Computed values

At the LAK on r²SCAN geometries level, an O atom (bonded to 1 In, 1 Ga and 2 Zn; to 1 Ga and 2 Zn without the defect; 3.30 Å from the defect) at interstitial H (charge -1; as a hydroxyl; nearest metals Ga at 2.4 Å, Ga at 2.5 Å, Zn at 2.5 Å, In at 2.7 Å and In at 2.7 Å) in In-Ga-Zn oxide (amorphous, 3:2:1 metal atomic ratio) (remark: such values missed their lab check; a learned potential made the glass; it may ionize in a larger cell; metals trap two of the electrons, and in HSE06 such forms are almost never as stable as charge +1) shows a ¹⁷O NMR quadrupolar coupling parameter C_Q of 2.55 MHz.

According to r²SCAN with semicore states, an O atom (bonded to 4 Zn at 1.93 to 2.03 Å) in Ga-Zn-O in the amorphous phase (Ga:Zn at. ratio 1:2) (defect-free, melt-quenched sample 5) (remark: such values missed their lab check; a learned potential made the glass) has a ¹⁷O NMR quadrupolar coupling parameter C_Q of 1.77 MHz.